Simulation summary

| Formula | Case | Theory | Remark | IR intensity per cell summed over both in-plane directions [km/mol] |
|---|---|---|---|---|
| α-cristobalite SiO2(101) surface with 4.9 single silanol groups per nm² | band of the bend of OH bonded to Si (mixed with the motion of the slab's own bonds; Si-O stretch of OH bonded to Si; the lower in wavenumber of 2 such; 2 modes per cell) at the reacting site before the step O-HfCl3* + MeNH2 → O-HfCl2(NHMe)* + HCl (earlier: HfCl4 binds at O-H and loses Cl as HCl), in-plane cell area of 1.6 nm² | PBEsol | not checked against measurements; less sure, as it couples to atoms that were held; rough, from few k-points | 390 |